An O atom (bonded to 1 In and 2 Ga at 1.86 to 2.10 Å) in a-In-Ga-O (cation ratio In:Ga = 1:2) (defect-free, quenched sample 1) was studied in DFT (r2SCAN) (remark: such values missed their lab check; a learned potential made the glass), where its quadrupole coupling C_Q of ¹⁷O equals 6.27 MHz and its field-gradient asymmetry η equals 0.25.